First-principles data

Y-substituted wurtzite ZnO (cation-site fraction 12.5%) with compensating cation vacancies (cation-site fraction 6.25%), unstressed, one Zn39Y6O48 SQS, uniform polarity inversion across the flat-layer hexagonal state
functional: DFT-PBEsol
remark: includes an atom's hop to another site
half the switched polarization along c: 88.0 μC cm⁻²

fluorinated m-ZrO2(-111), F areal density 18.0 × 10¹⁴ cm⁻², reaction Zr(NH3)* + NH3(g) → Zr(NH3)2* at a top Zr atom (originally bonded to 6 F; already out on the surface, 6.4 Å from its lattice site), reconstructed surface, 1.33 nm² cell
functional: ωB97M-V//r2SCAN+rVV10
remark: not checked against measurements; includes a rearrangement of the surface; the last uptake includes an O atom's return to its site; the surface has many rebuilt forms, and lower ones may exist; the surface is metastable, as it has a lower form
reaction energy of the ligand's uptake: -1.58 eV

gas-phase dissociative electron attachment e⁻ + CoCp(CO)(py) → Co(CO)(py) + Cp⁻, py: pyridine
functional: PBE0-D3(BJ)//ωB97X-D3(BJ)
remark: not checked against measurements; a ground state's spin is unsure
thermochemical threshold Eth(0 K): 1.08 eV

amorphous In-Ga-Zn oxide (In:Ga:Zn = 1:4:1), O atom (bonded to 3 Ga; 2.53 Å from the defect) at interstitial H (charge -1; as H on metal; nearest metals Zn at 1.6 Å, Ga at 1.8 Å, Ga at 2.4 Å, Ga at 2.8 Å and Ga at 2.9 Å)
functional: HSE06 on r2SCAN geometries
remark: such values missed their lab check; a learned potential made the glass; usually not the lowest form at this charge; includes a lasting rearrangement of the glass
¹⁷O quadrupolar coupling constant C_Q: 6.52 MHz

2×1-reconstructed Si0.5Ge0.5(100) surface, one Cl per dimer atom, etch step (*Si)GeCl3 + Cl(g) → *Si• + GeCl4(g) (Cl• breaking the last Ge-Si back bond, from the Ge side; once the site has reacted with 2 Cl2), four-coordinate germanium site, initial bond distances 2.17, 2.17 and 2.17 Å to chlorine and 2.52 Å to silicon, 1.22 nm² cell
functional: transition-state theory on r2SCAN+rVV10
remark: this method missed its lab check on barriers; includes the strain of a crowded layer; one random arrangement of the alloy; semilocal DFT tends to lower or remove radicals' barriers; without the halogen atom's spin-orbit coupling
log10 of the rate of passing over the activation barrier in s⁻¹ per available site, gas reactant at 1 Torr, 25 °C: 3.6
log10 of the rate of passing over the activation barrier in s⁻¹ per available site, gas reactant at 1 Torr, 250 °C: 3.8
log10 of the rate of passing over the activation barrier in s⁻¹ per available site, gas reactant at 1 Torr, 600 °C: 4.0

C_O + H near the interface of amorphous Al2O3 on amorphous InGaZnO4, 2.8 Å deep in a-InGaZnO4, measured from interface 1
functional: HISS
remark: one site in one model; the glass itself may hold the carrier; the passivant doesn't stay bonded at the defect; includes a wider rearrangement of the stack; an unsure charge correction; its depth differs with its charge; the same calculation in HSE06 missed its lab check
E(+7/+3) − EV, with EV of amorphous InGaZnO4: 3.55 eV

amorphous In-Ga oxide (In:Ga = 2:1), O atom (bonded to 3 In; 3.34 Å from the defect) at an O vacancy holding one H (charge +1; as H on metal; the missing O was bonded to 2 In and 1 Ga; nearest metals Ga at 2.0 Å, In at 2.1 Å, In at 2.2 Å, In at 3.4 Å and In at 3.6 Å)
functional: DFT (r2SCAN)
remark: such values missed their lab check; a learned potential made the glass; includes a lasting rearrangement of the glass
¹⁷O quadrupolar coupling constant C_Q: 4.28 MHz
ηQ: 0.70

amorphous In-Ga-Zn oxide (In:Ga:Zn = 2:1:2), Zn atom (bonded to 5 O; 3.54 Å from the defect) at an O vacancy holding two H (charge +2; as one H on metal and a hydroxyl; the missing O was bonded to 2 In and 1 Zn; nearest metals In at 1.8 Å, Zn at 2.5 Å, Zn at 2.7 Å, In at 2.8 Å and Zn at 3.2 Å)
functional: DFT (r2SCAN)
remark: not checked against measurements; a learned potential made the glass; the structure isn't a minimum in HSE06; includes a lasting rearrangement of the glass; without the cell's charged background, about 0.2 eV higher per unit of positive charge; with the core hole its sign may differ
initial-state contribution to the Zn 1s binding energy shift from the average over Zn atoms in the defect-free film: -0.03 eV
initial-state ΔBE(Zn 1s) vs. the same atom without the defect: 0.10 eV

amorphous In-Ga-Zn-O (In:Ga:Zn = 1:3:2), Ga atom (bonded to 4 O at 1.83 to 1.89 Å) (the higher in coupling of 2 such), non-defective cell, melt-quench realization 8
functional: LAK on r2SCAN geometries
remark: such values missed their lab check; a learned potential made the glass
gallium-71 quadrupolar coupling C_Q: 13.2 MHz

surface reaction NH3* + Cl* → NH2* + HCl* on the Al-terminated Ni2Al3(10-11) surface
functional: harmonic transition-state theory on r2SCAN+rVV10//rev-vdW-DF2
remark: the same calculation in rev-vdW-DF2 missed its lab check on barriers; a lower minimum lies just before the saddle
log10 of the forward rate constant in s⁻¹ at 200 °C, per site at unit coverages: -4.8
log10 of the forward rate constant in s⁻¹ at 300 °C, per site at unit coverages: -1.9
log10 of the forward rate constant in s⁻¹ at 400 °C, per site at unit coverages: 0.2

diffusion of the interstitial O along the Σ5 (210)[001] symmetric tilt grain boundary in L12 Al3Sc
functional: DFT (r2SCAN)
remark: not checked against measurements
segregation energy relative to the same defect in bulk Al3Sc (negative = favourable): -0.73 eV

monoclinic HfO2 (space group P21/c), S on O's site next to Zr on Hf's site, charge -1, spin 1/2, on the O site with 3 Hf at a mean 2.08 Å, about C1 symmetry, nucleus: Hf with 7 O at 2.05 to 2.27 Å, 3.16 Å from the atom with the most spin
functional: hybrid DFT (HSE06)
remark: hardly checked against measurements for such a metal; the isotropic part lacks core polarization
¹⁷⁷Hf principal hyperfine coupling constant (smallest in magnitude): -7.49 MHz
intermediate-magnitude principal value of the ¹⁷⁷Hf hyperfine tensor: -16.3 MHz
largest-magnitude principal value of the ¹⁷⁷Hf hyperfine tensor: -19.6 MHz